First-principles data

formula, symmetry, method, volume [Å³/atom]
Hf4CoAg, "P4/mmm, No. 123", r2SCAN, 19.1